crystal & symmetry & case & functional & remark & result & measured \\
\hline
cooperite (PtS) & - & -1.5% uniaxial strain along [100], other dimensions held & hybrid DFT (HSE06) & - & calculated min. direct gap 1.801 eV; energy relative to the unstrained structure 2.932 meV/atom; axial stress under uniaxial loading (tensile positive) -3.396 GPa & unstrained PtS (P42/mmc): optical gap 0.8 eV (298 K) \\
LaSe2 & C2/m & - & DFT-LDA & - & calculated min. direct gap 1.545 eV & - \\
monoclinic Mg2Cd4TeSSe4 & C2/m & (001) plane strained biaxially by -0.75% & DFT (r2SCAN) & doubtful: the gap is so narrow that the bands may be crossed or inverted & calculated min. direct gap 0.185 eV & - \\
BiLi$_4$K$_2$Sb & #25 & -1.5% uniaxial strain along [001] & DFT (r2SCAN) & - & calculated min. direct gap 1.064 eV & - \\
AlIrHfSr & #216 & - & vdW-DF3-opt1 & - & calculated min. direct gap 1.214 eV & - \\
TiZnF$_6$ & #225 & -3% biaxial strain in the (001) plane & hybrid DFT (HSE06) & - & calculated min. direct gap 6.466 eV & - \\
α-SnSe & - & -1.6% uniaxial strain along [100] & hybrid DFT (HSE06) & - & calculated min. direct gap 1.305 eV & unstrained SnSe (orthorhombic, Pnma): smallest direct gap 1.2 eV (300 K) \\
ordered In$_{0.75}$Al$_{0.25}$Sb & #156 & - & r2SCAN+rVV10 & - & calculated min. direct gap 0.400 eV & - \\
K2CaIBr3 & Cm & +3% uniaxial strain along [010], other dimensions held & DD-RSH-CAM & - & calculated min. direct gap 6.245 eV & - \\
GaY$_4$N$_5$ & #12 & - & DFT (PBEsol) & - & calculated min. direct gap 1.096 eV & - \\
ZnSr$_2$O$_3$ & #71 & - & DSH & - & calculated min. direct gap 5.204 eV & - \\
ordered BaTe$_{0.75}$Se$_{0.25}$ & #221 & - & evGW@r2SCAN & - & calculated min. direct gap 3.173 eV & - \\
CaO$_3$ & #41 & - & hybrid DFT (HSE06) & - & calculated min. direct gap 4.690 eV & - \\
AlGa3AsSb3 & Pmm2 & - & DFT (PBEsol) & - & calculated min. direct gap 0.234 eV & - \\
MgZn3Se4 & R3m & on the lattice of CdZn3Se4 & hybrid DFT (HSE06) & - & calculated min. direct gap 2.386 eV & - \\
HgPtS$_2$ & #156 & - & evGW0@r2SCAN & - & calculated min. direct gap 1.810 eV & - \\
HfCaNa$_2$Te$_4$ & #10 & -1.6% biaxial strain in the (001) plane & hybrid DFT (HSE06) & - & calculated min. direct gap 0.746 eV; energy relative to the unstrained structure 3.460 meV/atom; mean in-plane stress (negative in compression) -1.154 GPa & - \\
In2Ga5P3As4 & R3m & - & DFT-LDA & - & calculated min. direct gap 0.461 eV & - \\
InAl3Sb2As2 & P3m1 & - & TASK & - & calculated min. direct gap 0.868 eV & - \\
chalcostibite CuSbS$_2$ & #62 & - & DSH & - & calculated min. direct gap 1.683 eV & smallest direct gap 1.6 eV (300 K, optical absorption) \\
Lu$_4$S$_2$TeSeH$_4$ & #12 & - & optB88-vdW & - & calculated min. direct gap 1.962 eV & - \\
RbSbTe$_2$ & #166 & - & DFT (r2SCAN) & - & calculated min. direct gap 1.390 eV & - \\
SnBe$_2$SiP$_4$ & #82 & +3% biaxial strain in the (001) plane, other dimensions held & GLLB-SC & - & calculated min. direct gap 2.119 eV & - \\
WKCsO$_2$F$_4$ & #8 & +3% biaxial strain in the (001) plane & RS-DDH & - & calculated min. direct gap 7.059 eV & - \\
SrSiNb$_2$O$_8$ & #12 & - & mBEEF & - & calculated min. direct gap 4.881 eV & - \\
AlGaInAs$_3$ & #156 & +3% uniaxial strain along [0001] & hybrid DFT (HSE06) & - & calculated min. direct gap 0.814 eV & - \\
ordered Sc$_2$Se$_{1.75}$S$_{1.25}$ & #5 & - & DD-RSH-CAM & - & calculated min. direct gap 1.833 eV & - \\
ScInSSe & R3m & - & HISS & - & calculated min. direct gap 2.307 eV & - \\
MgCaCs$_2$F$_6$ & #225 & - & MVS & - & calculated min. direct gap 8.864 eV & - \\
TiCsO$_6$I & #149 & -2% biaxial strain in the (0001) plane & hybrid DFT (HSE06) & - & calculated min. direct gap 3.956 eV & - \\
BeSe & #129 & +0.5% uniaxial strain along [100] & DFT-LDA & - & calculated min. direct gap 2.364 eV & unstrained BeSe (zincblende, F-43m): smallest direct gap 5.5 eV (direct gap at zone centre) \\
BiSc$_2$NaO$_6$ & #146 & at 8 GPa & DD-r2SCANH & - & calculated min. direct gap 4.332 eV & - \\